Within r2SCAN+rVV10 with HSE06 band edges, a Cd vacancy defect in ordered CdTe0.25Se0.75 (space group Pmm2) (Wyckoff 1a (0, 0, 0), at the chemical potential limit that most favors the defect) (remark: further charges may be stable) is found to have a defect formation energy at mid-gap of 1.64 eV.

Within r2SCAN+rVV10 with HSE06 band edges, Zn vacancy in MgCd2ZnTe4 (space group I-4) (remark: further charges may be stable) is found to have an unpaired-electron count n_unp at a net charge of +2 of 0.00, an unpaired-electron count n_unp at a net charge of 0 of 0.00, an unpaired-electron count n_unp at a net charge of -1 of 1 and an unpaired-electron count n_unp at a net charge of -2 of 0.00.

Within r2SCAN+rVV10, HfSnTe4 (space group Cmc21) is found to have a Te–Te nearest-neighbor distance of 2.74 Å, a Sn–Te nearest-neighbor distance of 2.83 Å and a Hf–Te nearest-neighbor distance of 2.97 Å.

Within r2SCAN+U, the (110) surface plane of nickel vanadium oxide (Ni2V2O7) (space group C2/m) (top layer O, then O and Ni, from the bulk band edges) is found to have a conduction band minimum below the vacuum level of 5.38 eV.

A Ca vacancy defect in CaSiN2 (space group Pbca) (8c position, (x, y, z) = (0.24, 0.51, 0.57)) was studied in r2SCAN with HSE06 band edges, where its unpaired-electron count n_unp at a net charge of -1 equals 1 and its unpaired-electron count n_unp at a net charge of -2 equals 0.00.

Within hybrid DFT (HSE06), interstitial H in Ba2P2S6 (space group P21/c) is found to have a transition level ε(1+/1-) measured from the VBM of 2.30 eV and a transition level ε(1+/1-) measured down from the CBM of 1.99 eV.

Within hybrid DFT (HSE06), a N antisite on the S site in Y4N2S3 (space group Pnnm) (at (0, 0, 0), Wyckoff 2a) is found to have a transition level ε(3+/2+) measured from the VBM of 0.23 eV, a transition level ε(3+/2+) measured down from the CBM of 1.89 eV, a transition level ε(2+/1+) measured from the VBM of 0.89 eV, a transition level ε(2+/1+) measured down from the CBM of 1.24 eV, a transition level ε(1+/1-) measured from the VBM of 1.02 eV and a transition level ε(1+/1-) measured down from the CBM of 1.11 eV.

Within r2SCAN with HSE06 band edges, a Pr atom occupying a Ga lattice site in alpha-Ga4GeO8 (4i, frac. coords. 0.46 0 0.28, growth conditions minimizing the defect's E_form) (remark: further charges may be stable) is found to have a defect formation energy at mid-gap of 1.63 eV.

Within r2SCAN+rVV10 with HSE06 band edges, a Mg vacancy defect in yttrium magnesium selenide (Y2MgSe4) (space group Fd-3m) (growth conditions giving the lowest defect formation energy) is found to have a defect formation energy ΔH_D,q (q = +2, E_F = E_V) of 1.71 eV, a defect formation energy ΔH_D,q (q = -1, E_F = E_V) of 3.05 eV and a defect formation energy ΔH_D,q (q = -2, E_F = E_V) of 3.62 eV.

Within r2SCAN+rVV10 with HSE06 band edges, a Ba antisite on the Ag site in barium yttrium silver selenide (BaYAgSe3) (space group Cmcm) (growth conditions giving the lowest defect formation energy) is found to have a defect formation energy at mid-gap of 4.34 eV.

Within DFT (r2SCAN), the (110) surface plane of thallium iron sulfide (Tl2Fe3S4) (space group Ibam) (top layer Fe, then 2 S, Tl and Fe) is found to have a γ_surf of 0.60 J/m^2.

Within DFT (r2SCAN), the (100) surface plane of lanthanum platinum silicide (LaPt2Si2) (space group P4/nmm) (top layer LaPt2Si2, then LaPt2Si2) is found to have a scalar surface stress ½ Tr f (positive if tensile) of 2.3 N/m.

Within DFT (r2SCAN), a neutral Sc vacancy defect in scandium zirconium nitride (ScZr4N5) (space group I4/m) (Sc-rich growth conditions) is found to have a formation energy of 3.26 eV.

Within DFT (r2SCAN), the (100) surface plane of Cu4FeGe2S7 (space group C2) (top layer CuS, then CuS and GeS) is found to have a γ_surf of 0.61 J/m^2.

The (100) surface plane of lanthanum cerium bromide (LaCeBr4) (space group P2/m) (top layer Br, then Ce and, on the other side, top layer Br, then La) was studied in r2SCAN+rVV10, where its avg. surface energy γ_s equals 0.33 J/m^2 and its directionally averaged mean tensile surface stress f equals -0.7 N/m.

Within r2SCAN+rVV10, the (11-24) surface plane of potassium zinc antimonide (KZnSb) (space group P63/mmc) (top layer KZnSb, then KZnSb) is found to have an outward shift δz of outer Zn atoms with respect to mid-slab of -0.47 Å, an outward shift δz of outer Sb atoms with respect to mid-slab of 0.28 Å and an outward shift δz of outer K atoms with respect to mid-slab of 0.19 Å.